Simulation summary

a Zn monomer on the bare TiN(111) surface with Ti termination was studied in rev-vdW-DF2 (remark: the same calculation in r2SCAN+rVV10 missed its lab check on barriers; the program warned about an electronic state), where its lowest-barrier direction's hop activation energy equals 0.126 eV.
TiSi (001) [Pnma] (outer planes as cut: Si/Ti/Ti/Si at depths of 0.0/0.1/1.4/1.5 Å, axes: 6.5 × 3.6 × 5.0 Å) was studied in rev-vdW-DF2 (remark: not checked against measurements), where its surface energy γ equals 2.63 J m-2.
A C atom (in C7H12HfNS; bonded to H, 2 C and Hf; one of 5 alike) of the adsorbed product of the step O-Hf(C5H5)(NMe2)2* + H2S → O-Hf(C5H5)(NMe2)(SH)* + HNMe2 (earlier: HfCp(NMe2)3 binds at O-H and loses NMe2 as HNMe2) on α-cristobalite SiO2(101) slab with single (Q3) silanols at a coverage of 4.9 nm⁻² (adsorption density 0.61 nm⁻²) was studied in r2SCAN+rVV10 (remark: the product may have lower forms), where its C–H bond length equals 1.08 Å, its shortest C–C bond length equals 1.41 Å, its d_max(C–C) equals 1.42 Å, its C–Hf bond length equals 2.52 Å and its z − z(top heavy atom of the adsorbate-free surface) equals 3.7 Å.
Within a mean-field microkinetic model on rev-vdW-DF2 (worse than guessing on published processes), Rh(211) surface under thermal ALD of Rh with [RhCl(CO)2]2 and O2 supplied in turn (doses: 10 Pa for 2 s then 100 Pa for 10 s, with 5 s purges) (remark: this model missed its lab check; every site acts as a step edge in the model; the model has no sink for the precursor's carbon, so any that stays limits growth; saturation is unsure, as dense layers rebuild the surface; by-products leave only because the model's crowding weakens their binding; unlimited, CVD-like growth from an endless supply of gas) is found to have a net Rh gain per ALD cycle at a substrate temperature of 300 °C of 190 atoms/nm² and a net Rh gain per ALD cycle at a substrate temperature of 400 °C of 8800 atoms/nm².
Vacancy-mediated migration of Mo in CoSi2 [Fm-3m] (on the Co sublattice, in a pair with one Co vacancy) was studied in r2SCAN (remark: a structure wasn't relaxed in its final electronic state), where its Bader charge on Mo at the saddle point equals 0.20 e, its transition-state molybdenum magnetic moment equals 0.02 μB, its transition-state relaxation volume equals 13.1 Å³, its shortest Mo-Si interatomic distance at the saddle point equals 2.39 Å and its shortest Mo-Co interatomic distance at the saddle point equals 2.69 Å.
gaseous CuClBr (name: bromochlorocopper) was studied in ωB97M-V without VV10//ωB97X-D3(BJ) (remark: not checked against measurements), where its mean static electronic polarizability volume α′ equals 12.5 Å³.
Within HSE06-D3(BJ)//r2SCAN+rVV10, the etch step (*Si)2(*SiH)SiF + HF(g) + H2O(g) → (*Si)(*SiH)SiF2 + *SiH + H2O(g) (HF breaking the Si-Si back bond, with H2O as the proton's relay) on (2×1) Si(100) with H on every dimer atom, one each (1.18 nm² surface cell) (remark: r2SCAN+rVV10 missed its lab check on barriers; a higher saddle may lie on the way; the saddle covers only a later part of the step) is found to have a barrier height measured from the adsorbed state of 1.34 eV and an energy of the transition state relative to the isolated reactants of 0.53 eV.
Within HISS, an Au interstitial defect (Au_i) in monoclinic HfO2 (total magnetic moment 0 μB for q = +3 and 1 μB for q = +2) (remark: one charge is never the lowest (negative U); such barriers missed their lab check, and real ones can be far lower) is found to have a nonradiative electron capture barrier in the Marcus approximation, charge state +3 before capture of 0.96 eV.
the gas-phase reaction MoOCl4 + H2O → MoOCl3(OH) + HCl was studied in r2SCAN-D4//PBE0-D3(BJ) (remark: not checked against measurements), where its ΔH_rxn at 298 K equals 6.6 kJ mol⁻¹.
the reaction H2O* → OH* + H* on Ru(0001) precovered with 1.9 (EtCp) per nm² (1.59 nm² cell) was studied in r2SCAN+rVV10//rev-vdW-DF2 (remark: the same calculation in rev-vdW-DF2 missed its lab check on clean surfaces' barriers), where its E_a from the adsorbed reactant equals 0.63 eV and its E_TS − E(separately adsorbed products) equals 1.26 eV.
Ge on the N site (GeN) in wurtzite AlN (most stable geometry for each charge state) was studied in r2SCAN (remark: not checked against measurements), where its relaxation volume in charge state +1 with the Fermi level at the valence band maximum equals 17.3 Å³, its relaxation volume in charge state +1 with the Fermi level at the conduction band minimum equals 24.0 Å³, its strain derivative of the defect formation energy, dE_f/dε, for biaxial tension in the (001) plane, q = +1, E_F at the VBM equals -292 meV/%, its dE_f/dε for uniaxial stress ∥ [100] (ε > 0 in tension, q = +1, E_F = E_VBM, min. over orientations) equals -128 meV/% and its formation energy change per unit tensile strain under [100] uniaxial stress, highest value over orientations, q = +1, E_F at the valence band maximum equals -57 meV/%.
Within CCSD(T)//PBE0-D3(BJ), the gas-phase reaction Al(C2H5)2(EtCp) → Al(EtCp) + CH3CH2CH2CH3 (remark: not checked against measurements) is found to have a Δ_rH(298 K) of 15.3 kJ mol⁻¹.
Within scalar-relativistic ωB97M-V, an isolated system of one neutral yttrium atom and one neutral xenon atom (lowest-lying state found, central collision (b = 0), energy in the centre-of-mass frame) (remark: not checked against measurements) is found to have a r_min(E = 1 eV) of 2.679 Å, a r_min(E = 3 eV) of 2.347 Å, a r_min(E = 10 eV) of 1.987 Å, a r_min(E = 30 eV) of 1.651 Å, a r_min(E = 100 eV) of 1.288 Å and a r_min(E = 300 eV) of 0.977 Å.
gaseous MoCl4(OH)⁺ (singlet, cation of: tetrachloro(hydroxo)molybdenum) was studied in ωB97X-D3(BJ), where its ZPVE equals 0.547 eV, its lowest harmonic vibrational frequency equals 51 cm-1 and its ω_max (harmonic) equals 3772 cm-1.
missing O atom with Cl added, near the boundary of amorphous HfO2 on amorphous In2O3 (at a depth of 2.0 Å in amorphous HfO2 from interface 1) was studied in HSE06 (remark: one site in one model; a lower structure may be missing; includes a wider rearrangement of the stack; not checked against measurements), where its binding energy of Cl relative to a free Cl atom (positive if bound), Fermi level at the VBM of amorphous In2O3 equals 2.44 eV and its chlorine binding energy (positive when bound, relative to the free atom) for a midgap Fermi level in amorphous In2O3 equals 1.42 eV.
Within PBEsol at r2SCAN's lattice, a N interstitial defect (N_i) in monoclinic ZrO2 [P21/c] (charge +3, C1 symmetry, local vibrational mode: the 3rd highest of 3) (remark: its lab check passed, but had no case like this) is found to have a vibrational frequency in the harmonic approximation of 856 cm-1.